Calculated properties

1. Cs$_4$KLiGa$_2$F$_{12}$ [R$\bar{3}$m], mobile electrons: r2SCAN+SOC Seebeck coefficient at 300 K (doping 1e+18 per cm³) -402 μV/K, Seebeck coefficient at 300 K (doping 1e+19 per cm³) -212 μV/K, Seebeck coefficient at 300 K (doping 1e+20 per cm³) -67 μV/K
2. LiCaSb [Pnma], holes: r2SCAN+SOC (remark: The undoped crystal's own electrons and holes change the coefficient by 10 μV/K or more up to 10¹⁸ per cm³ at 900 K, and the second set's often at heavier doping and lower temperature too. Those values hang on the gap, and on giving electrons and holes the same relaxation time. r2SCAN usually makes a gap too narrow. HSE06 gives these bands a gap of 1.06 eV) Seebeck coefficient at 300 K (doping 1e+18 per cm³) 337 μV/K, Seebeck coefficient at 300 K (doping 1e+19 per cm³) 160 μV/K, Seebeck coefficient at 300 K (doping 1e+20 per cm³) 66 μV/K
3. LaNb$_3$O$_9$ [P2$_1$/m], mobile electrons: HSE06+SOC Seebeck coefficient at 300 K (doping 1e+18 per cm³) -581 μV/K, Seebeck coefficient at 300 K (doping 1e+19 per cm³) -386 μV/K, Seebeck coefficient at 300 K (doping 1e+20 per cm³) -207 μV/K, Seebeck coefficient at 300 K (doping 1e+21 per cm³) -73 μV/K
4. C15b MgCu$_4$Sn, mobile electrons: HSE06+SOC Seebeck coefficient at 300 K (doping 1e+18 per cm³) 6 μV/K, Seebeck coefficient at 300 K (doping 1e+19 per cm³) 6 μV/K, Seebeck coefficient at 300 K (doping 1e+20 per cm³) 6 μV/K, Seebeck coefficient at 300 K (doping 1e+21 per cm³) 3 μV/K